GGA-PBEsol gives Ti5In3 (Cmmm, No. 65) a lowest optical phonon at the zone centre (negative if imaginary) of 83.64 cm⁻¹.